{"compound": "third transition state in the aqueous cleavage of the B-N bond of B(OH)2-NHBH2 (a cluster model of boron nitride) by HF", "system": "3 further explicit waters, etchant at 1 mol/L, associative path; at this point: B-N breaks", "method": "ωB97M-V/SMD//B3LYP-D4", "Wiberg bond order (WBO) of the boron–nitrogen bond to the leaving group": 0.34, "q_IAO(central B) [e]": 0.98, "partial charge on the leaving nitrogen from intrinsic atomic orbital analysis [e]": -0.78}
{"compound": "first intermediate in the aqueous cleavage of the B-N bond of B(OH)2-NHBH2 (a cluster model of boron nitride) by HF with H3O⁺", "system": "3 further explicit waters, etchant at 1 mol/L, its parts already together, associative path; at this point: adduct", "method": "ωB97M-V/SMD//B3LYP-D4", "Wiberg bond order (WBO) of the boron–nitrogen bond to the leaving group": 0.81, "q_IAO(central B) [e]": 0.91, "partial charge on the leaving nitrogen from intrinsic atomic orbital analysis [e]": -0.81, "WBI(B–F, new bond)": 0.67}
{"compound": "second intermediate in the aqueous cleavage of the B-N bond of B(OH)2-NHB(NH2)2 (a cluster model of boron nitride) by HF2⁻", "system": "3 further explicit waters, etchant at 1 mol/L, associative path; at this point: adduct", "method": "ωB97M-V/SMD//B3LYP-D4", "Wiberg bond order (WBO) of the boron–nitrogen bond to the leaving group": 0.60, "q_IAO(central B) [e]": 0.92, "partial charge on the leaving nitrogen from intrinsic atomic orbital analysis [e]": -0.73, "WBI(B–F, new bond)": 0.64}
{"compound": "intermediate 2 of the B(OH)2-NHSiH3 + HF2⁻ reaction in water (B–N scission, cluster model of SiBN)", "system": "3 further explicit waters, etchant at 1 mol/L, associative path; at this point: adduct", "method": "ωB97M-V/SMD//B3LYP-D4", "Wiberg bond order (WBO) of the boron–nitrogen bond to the leaving group": 0.60, "q_IAO(central B) [e]": 0.93, "partial charge on the leaving nitrogen from intrinsic atomic orbital analysis [e]": -0.86, "WBI(B–F, new bond)": 0.70}
{"compound": "third transition state in the aqueous cleavage of the B-N bond of B(OH)2-NHBH2 (a cluster model of boron nitride) by water (helped by H3PO4)", "system": "3 further explicit waters, etchant at 1 mol/L, associative path; at this point: B-N breaks", "method": "ωB97M-V/SMD//B3LYP-D4", "Wiberg bond order (WBO) of the boron–nitrogen bond to the leaving group": 0.30, "q_IAO(central B) [e]": 0.93, "partial charge on the leaving nitrogen from intrinsic atomic orbital analysis [e]": -0.76}
{"compound": "the third transition state in the aqueous cleavage of the B-N bond of B(OH)2-NHB(NH2)2 (a cluster model of boron nitride) by water (helped by H3PO4)", "system": "3 further explicit waters, etchant at 1 mol/L, associative path; at this point: B-N breaks", "method": "ωB97M-V/SMD//B3LYP-D4", "Wiberg bond order (WBO) of the boron–nitrogen bond to the leaving group": 0.32, "q_IAO(central B) [e]": 0.91, "partial charge on the leaving nitrogen from intrinsic atomic orbital analysis [e]": -0.78}
{"compound": "first transition state in the aqueous cleavage of the B-N bond of B(OH)2-NHBH2 (a cluster model of boron nitride) by HF with H3O⁺", "system": "3 further explicit waters, etchant at 1 mol/L, its parts already together, associative path; at this point: B-F forms and H transfer", "method": "ωB97M-V/SMD//B3LYP-D4", "Wiberg bond order (WBO) of the boron–nitrogen bond to the leaving group": 0.87, "q_IAO(central B) [e]": 0.90, "partial charge on the leaving nitrogen from intrinsic atomic orbital analysis [e]": -0.82, "Wiberg bond index of the forming B–F bond": 0.31}
{"compound": "first transition state in the aqueous cleavage of the B-N bond of B(NH2)(OH)-NHB(NH2)2 (a cluster model of boron nitride) by HF2⁻", "system": "3 further explicit waters, etchant at 1 mol/L, associative path; at this point: B-F forms", "method": "ωB97M-V/SMD//B3LYP-D4", "Wiberg bond order (WBO) of the boron–nitrogen bond to the leaving group": 1.05, "q_IAO(central B) [e]": 0.84, "partial charge on the leaving nitrogen from intrinsic atomic orbital analysis [e]": -0.84, "Wiberg bond index of the forming B–F bond": 0.18}
{"compound": "the second transition state in the aqueous cleavage of the B-N bond of B(OH)2-NHSiH3 (a cluster model of SiBN) by HF", "system": "3 further explicit waters, etchant at 1 mol/L, associative path; at this point: 2 H transfers", "method": "ωB97M-V/SMD//B3LYP-D4", "Wiberg bond order (WBO) of the boron–nitrogen bond to the leaving group": 0.77, "q_IAO(central B) [e]": 0.90, "partial charge on the leaving nitrogen from intrinsic atomic orbital analysis [e]": -1.01}
{"compound": "the first intermediate in the aqueous cleavage of the B-N bond of B(OH)2-NHBH2 (a cluster model of boron nitride) by HF2⁻", "system": "3 further explicit waters, etchant at 1 mol/L, associative path; at this point: adduct", "method": "ωB97M-V/SMD//B3LYP-D4", "Wiberg bond order (WBO) of the boron–nitrogen bond to the leaving group": 0.79, "q_IAO(central B) [e]": 0.90, "partial charge on the leaving nitrogen from intrinsic atomic orbital analysis [e]": -0.81, "WBI(B–F, new bond)": 0.64}
{"compound": "first transition state in the aqueous cleavage of the B-N bond of B(OH)2-NHSiH3 (a cluster model of SiBN) by acid hydrolysis with H3O⁺", "system": "3 further explicit waters, etchant at 1 mol/L, associative path; at this point: B-O forms", "method": "ωB97M-V/SMD//B3LYP-D4", "Wiberg bond order (WBO) of the boron–nitrogen bond to the leaving group": 0.72, "q_IAO(central B) [e]": 0.90, "partial charge on the leaving nitrogen from intrinsic atomic orbital analysis [e]": -0.82, "Wiberg bond index of the forming B–O bond": 0.18}
{"compound": "third transition state in the aqueous cleavage of the B-N bond of B(NH2)(OH)-NHB(NH2)2 (a cluster model of boron nitride) by acid hydrolysis with H3O⁺", "system": "3 further explicit waters, etchant at 1 mol/L, associative path; at this point: 3 H transfers", "method": "ωB97M-V/SMD//B3LYP-D4", "Wiberg bond order (WBO) of the boron–nitrogen bond to the leaving group": 0.81, "q_IAO(central B) [e]": 0.84, "partial charge on the leaving nitrogen from intrinsic atomic orbital analysis [e]": -0.87}
{"compound": "B(OH)2-NHBH2 in water", "system": "prior to attack on the bond marked by the dash", "method": "ωB97M-V/SMD//B3LYP-D4", "Wiberg bond order (WBO) of the boron–nitrogen bond to the leaving group": 0.92, "q_IAO(central B) [e]": 0.95, "partial charge on the leaving nitrogen from intrinsic atomic orbital analysis [e]": -0.84, "HOMO energy [eV]": -11.040, "lowest virtual orbital energy ε_L (possibly a diffuse state) [eV]": 0.712}
{"compound": "first transition state in the aqueous cleavage of the B-N bond of B(NH2)(OH)-NHB(NH2)2 (a cluster model of boron nitride) by OH⁻", "system": "3 further explicit waters, etchant at 1 mol/L, associative path; at this point: B-O forms", "method": "ωB97M-V/SMD//B3LYP-D4", "Wiberg bond order (WBO) of the boron–nitrogen bond to the leaving group": 0.92, "q_IAO(central B) [e]": 0.79, "partial charge on the leaving nitrogen from intrinsic atomic orbital analysis [e]": -0.85, "Wiberg bond index of the forming B–O bond": 0.28}
{"compound": "second transition state in the aqueous cleavage of the B-N bond of B(OH)2-NHB(NH2)2 (a cluster model of boron nitride) by water (helped by H3PO4)", "system": "3 further explicit waters, etchant at 1 mol/L, associative path; at this point: H transfer", "method": "ωB97M-V/SMD//B3LYP-D4", "Wiberg bond order (WBO) of the boron–nitrogen bond to the leaving group": 0.58, "q_IAO(central B) [e]": 0.88, "partial charge on the leaving nitrogen from intrinsic atomic orbital analysis [e]": -0.72}